Calculated properties

According to r2SCAN, hexagonal NdAuIn (P$\bar{6}$2m) has a formation energy from the elements of -0.85 eV atom⁻¹.

According to r²SCAN+rVV10, Ba2MgBr6 (P21/c) has a formation energy from the elements of -2.27 eV atom⁻¹.

At the r2SCAN level, V2NiRu (P4/mmm) shows a formation energy from the elements of -0.21 eV atom⁻¹.

At the r²SCAN+rVV10 level, cubic Cs$_2$HfAt$_6$ (Fm$\bar{3}$m) shows a formation energy from the elements of -1.20 eV atom⁻¹.

According to r2SCAN, tetragonal CaAu$_5$Al (I$\bar{4}$m2) has a formation energy from the elements of -0.52 eV atom⁻¹.

At the r2SCAN level, RuZnSi4 (ruthenium zinc silicide) (I4/mcm, tetragonal) shows a formation energy from the elements of -0.15 eV atom⁻¹.

According to r2SCAN, monoclinic Ba$_2$SrRe$_2$N$_6$ (C2/m) has a formation energy from the elements of -0.85 eV atom⁻¹.

At the r²SCAN+U level, Na2Co2B12O21 (C2/c) shows a formation energy from the elements of -2.52 eV atom⁻¹.

At the r2SCAN level, rhombohedral LaRhCuZn (R3m) shows a formation energy from the elements of -0.47 eV atom⁻¹.

At the r2SCAN level, tetragonal MnPt$_4$Cu$_4$ (I4/mmm) shows a formation energy from the elements of -0.25 eV atom⁻¹.

According to r2SCAN, tetragonal Ba$_2$AgZn$_3$In$_4$ (P$\bar{4}$m2) has a formation energy from the elements of -0.38 eV atom⁻¹.

According to r2SCAN, tetragonal PtCu$_2$Au (P4/mmm) has a formation energy from the elements of -0.13 eV atom⁻¹.

At the r2SCAN level, α-moly disilicide (I4/mmm) shows a formation energy from the elements of -0.47 eV atom⁻¹. In experiments on MoSi2 (I4/mmm), the formation enthalpy is -131.9 kJ/mol (tetragonal).

According to r²SCAN+U, tetragonal Ce$_3$O$_4$Te (P4/mmm) has a formation energy from the elements of -3.50 eV atom⁻¹.

According to r²SCAN+rVV10, rhombohedral RbLiBe$_2$Cl$_6$ (R$\bar{3}$) has a formation energy from the elements of -1.87 eV atom⁻¹.

According to r2SCAN, NbNiIrAl (I-4m2) has a formation energy from the elements of -0.62 eV atom⁻¹.